r2SCAN predicts that Ag24RuP23S24 [Cm] (remark: the magnetic order is undecided) has a max. atomic moment of 0.38 μ_B, a magnetization of 0.01 T and an energy change from FM to the most stable non-FM ordering of 0.0 meV per magnetic atom.